compound & symmetry & system & measured & method & result \\
\hline
orthorhombic ordered BeSe$_{0.5}$S$_{0.5}$ & Imma & - & - & SCAN+rVV10 & V/N 17.5 Å^3/atom \\
rhombohedral Si$_{3}$C & R$\bar{3}$m & - & - & rVV10 & DOS within ~0.2 eV of E$_{F}$ 0.196 states/eV per atom \\
zincblende beryllium selenide & F$\bar{4}$3m & +0.8% (110) biaxial strain & unstrained BeSe (zincblende, F-43m): smallest direct gap = 5.5 eV (direct gap at zone centre) & DFT (LDA) & calculated direct band gap 4.239 eV \\
monoclinic Al$_{2}$Cu$_{3}$AgNi & Cm & - & - & r2SCAN+rVV10 & formation energy from the elements -0.18 eV/atom \\
Zn2Si & Fm-3m & +2% biaxial strain in the (001) plane, other dimensions held & - & DFT (LDA) & lowest zone-center optical phonon frequency (negative if imaginary) 124.5 1/cm \\
tetragonal Al$_{4}$RhBaSi$_{2}$ & P4/mmm & - & - & DFT-r2SCAN & basal-plane resistivity due to electron-phonon scattering at 300 K 27.25 μΩ·cm; c-axis electron-phonon resistivity at 300 K 36.82 μΩ·cm; electron-phonon coupling strength λ 0.329; electron mean free path at 300 K 10.12 nm \\
tetragonal Na$_{2}$KCsTe$_{2}$ & P4mm & - & - & DFT-r2SCAN & direction-averaged hole mass m$_{h}$ (harmonic mean) 1.043 m0 \\
rhombohedral Zn$_{3}$Hg$_{2}$S$_{2}$Te$_{3}$ & R3m & - & - & PET-OMAD-S (machine-learned potential) & V/N 26.8 Å^3/atom \\